LAK on r²SCAN geometries predicts that AlSb (F-43m) at a substitutional O doping level of 5.4×10²⁰ cm⁻³ (Sb-site dopant fraction x = 3.12%) (periodic array of neutral dopants, at the undoped r2SCAN+rVV10 lattice, site symmetry 3m, no spin-orbit coupling) (remark: not checked against measurements) has an oxygen character of the conduction band edge of 0.3 % and a CBM spin splitting (minority − majority) of 0.020 eV.
DFT-r2SCAN gives AlP (F-43m) with O on 6.25% of the P sites (1.5×10²¹ cm⁻³) (periodic array of neutral dopants, at the undoped r2SCAN lattice, site symmetry 3m, no spin-orbit coupling) (remark: not checked against measurements) an oxygen character of the conduction band edge of 1.9 % and a CBM spin splitting (minority − majority) of -0.154 eV.